{"compound": "Sr2NbO4", "space_group": "I4/mmm", "system": "at 20 GPa", "method": "MACE-MPA-0 (machine-learned potential)", "remark": "without LO-TO splitting", "highest Γ-point phonon frequency [cm^-1]": 761}
{"compound": "Rh6SnSb", "space_group": "Fm-3m", "method": "PBEsol+SOC", "DOS near EF (about ±0.2 eV) [states/eV per atom]": 0.969}
{"compound": "HfVSnS6", "space_group": "R3", "method": "r2SCAN+D3(BJ)", "mass density [g/cm3]": 4.721, "average nearest-neighbor distance [angstrom]": 2.409, "cell parameter a [angstrom]": 6.188, "c [angstrom]": 17.20, "mean bond length between the V site and its 6 nearest neighbours [angstrom]": 2.391}
{"compound": "W2IrRh", "space_group": "Cmmm", "method": "GGA-PBEsol", "polycrystalline longitudinal sound velocity [km/s]": 5.627, "transverse sound velocity vt of the polycrystalline aggregate [km/s]": 3.174, "Debye temperature from elastic constants [K]": 430.2}
{"compound": "SnPb3", "space_group": "R3m", "method": "GGA-PBEsol", "ΔEf [eV per atom]": 0.25}
{"compound": "ZrIn2Ga", "space_group": "I4/mmm", "method": "PET-OMat-S (machine-learned potential)", "minimum optical phonon frequency ω_min at the Γ point (imaginary modes negative) [cm^-1]": 79.21}
{"compound": "ilmenite cadmium metastannate", "space_group": "R-3", "method": "GGA-PBEsol", "G_VRH [GPa]": 45.44, "Young's modulus E in the Hill approximation [GPa]": 123.4, "C11 [GPa]": 259.7, "C12 [GPa]": 138.2, "C13 [GPa]": 95.35}
{"compound": "InSbTe4", "space_group": "C2/m", "method": "GGA-PBEsol", "volume per atom [A^3/atom]": 30.0}
{"compound": "C40 CrSi2", "space_group": "P6222", "system": "-1% biaxial strain in the (0001) plane", "method": "HSE", "calculated energy gap [eV]": 1.43, "lab value": "unstrained CrSi2 (C40 hexagonal, P6222): band gap = 0.35 eV (indirect)"}
{"compound": "Ba2LaNbO6", "space_group": "R-3", "system": "-1.6% biaxial strain in the (0001) plane", "method": "HSE06+BSE", "remark": "doubtful", "ground-state direct-exciton binding energy [eV]": 0.660, "photon energy of the first optically allowed exciton resonance [eV]": 4.321, "refractive index n at 589 nm with electron-hole interaction": 2.233}
{"compound": "Bi2Si2O7", "space_group": "C2/m", "method": "optB88-vdW", "calculated lowest direct band-gap energy E_dir [eV]": 2.231}
{"compound": "ZnSnS3", "space_group": "R-3", "method": "r2SCANh", "calculated lowest direct band-gap energy E_dir [eV]": 2.407}